Calculated properties

transition-state theory on optB88-vdW//r²SCAN+rVV10 predicts that RuO4 adsorbed on a full inhibitor layer of thiophene (bound by thiophene → C4H4S*; 2.5 per nm²) on clean (0001) facet of Ru (in-plane cell area 1.57 nm², pressure of the gas 10 Pa) (remark: not checked against measurements; with estimated vibrations) has a log10 of the equilibrium fractional coverage by the intact molecule, ignoring reactions (250 °C) of 0.0.

transition-state theory on optB88-vdW//r²SCAN+rVV10 gives MoOF4 adsorbed on a full inhibitor layer of (dimethylamino)trimethylsilane (bound by SiMe3(NMe2) + H* → SiC3H9* + C2H7N; 2.8 per nm²), less one molecule per cell, on amorphous SiO2 with 4.1 OH per nm² (1.45 nm² cell, gas at 10 Pa) (remark: not checked against measurements; one patch of a glass that a learned potential made; the slab has a lower form; with estimated vibrations) a log10 of the equilibrium fractional coverage by the intact molecule, ignoring reactions (400 °C) of -7.0.

transition-state theory on HSE06-D3(BJ)//r²SCAN+rVV10 gives MoCl5 adsorbed on a full inhibitor layer of hexafluoroacetylacetone (enol) (bound by Hhfac + NH2* → C5HO2F6* + NH3; 1.7 per nm²), less one molecule per cell, on NH2/NH-terminated amorphous Si3N4 (4.3 NH2/nm², 4.3 NH/nm²) (in-plane cell area 1.16 nm², pressure of the gas 10 Pa) (remark: not checked against measurements; one patch of a glass that a learned potential made; the slab has a lower form; with estimated vibrations) a log10 of the equilibrium fractional coverage by the intact molecule, ignoring reactions (400 °C) of -3.0.

transition-state theory on rev-vdW-DF2//r²SCAN+rVV10 gives dicarbonyl(methylcyclopentadienyl)(nitrosyl)molybdenum adsorbed on a full inhibitor layer of aniline (bound by aniline + OH* → C6H6N* + H2O; 4.5 per nm²), less one molecule per cell, on a-Al2O3 slab with 7.2 surface OH per nm² (in-plane cell area 1.11 nm², pressure of the gas 10 Pa) (remark: not checked against measurements; one patch of a glass that a learned potential made; the slab has a lower form; with estimated vibrations) a log10 of the equilibrium fractional coverage by the intact molecule, ignoring reactions (250 °C) of -9.6.

transition-state theory on optB88-vdW//r²SCAN+rVV10 gives trichloro(cyclopentadienyl)hafnium adsorbed on a full inhibitor layer of aniline (bound by aniline → C6H6N* + ½ H2; 5.4 per nm²) on clean (111) facet of Cu (in-plane cell area 1.48 nm², pressure of the gas 10 Pa) (remark: not checked against measurements; with estimated vibrations) a log10 of the equilibrium fractional coverage by the intact molecule, ignoring reactions (250 °C) of -9.0.

transition-state theory on optB88-vdW//r²SCAN+rVV10 predicts that (benzene)(1,3-cyclohexadiene)ruthenium adsorbed on a full inhibitor layer of bis(dimethylamino)dimethylsilane (bound by SiMe2(NMe2)2 → SiC4H12N* + C2H6N*; 1.1 per nm²), less one molecule per cell, on bare TiN(100) (1.78 nm² cell, gas at 10 Pa) (remark: not checked against measurements; with estimated vibrations) has a log10 of the equilibrium fractional coverage by the intact molecule, ignoring reactions (250 °C) of -4.8.

transition-state theory on rev-vdW-DF2//r²SCAN+rVV10 predicts that bis(cyclopentadienyl)dimethylhafnium adsorbed on a full inhibitor layer of trimethoxy(propyl)silane (bound by Si(nPr)(OMe)3 → SiC5H13O2* + CH2O* + ½ H2; 2.0 per nm²) on bare W(110) (1.48 nm² cell, gas at 10 Pa) (remark: not checked against measurements; with estimated vibrations) has a log10 of the equilibrium fractional coverage by the intact molecule, ignoring reactions (250 °C) of -7.9.

transition-state theory on ωB97M-V//r²SCAN+rVV10 predicts that trimethoxy(propyl)silane adsorbed on Si(100)-(2×1) with two H per dimer, one on each dimer atom (in-plane cell area 1.18 nm², pressure of the gas 10 Pa) (remark: not checked against measurements) has a log10 of the equilibrium fractional coverage by the intact molecule, ignoring reactions (250 °C) of -8.9.

transition-state theory on ωB97M-V//r²SCAN+rVV10 gives tricarbonyl(trimethylenemethane)ruthenium adsorbed on a full inhibitor layer of pyridine (bound by pyridine + H* → C5H6N*; 1.4 per nm²), less one molecule per cell, on a-TiO2 slab with 4.1 surface OH per nm² (in-plane cell area 1.46 nm², pressure of the gas 10 Pa) (remark: not checked against measurements; one patch of a glass that a learned potential made; with estimated vibrations) a log10 of the equilibrium fractional coverage by the intact molecule, ignoring reactions (250 °C) of -7.8.

transition-state theory on optB88-vdW//r²SCAN+rVV10 predicts that dichlorobis(cyclopentadienyl)hafnium adsorbed on clean (110) facet of Mo (in-plane cell area 1.12 nm², pressure of the gas 10 Pa) (remark: not checked against measurements) has a log10 of the equilibrium fractional coverage by the intact molecule, ignoring reactions (250 °C) of 0.0.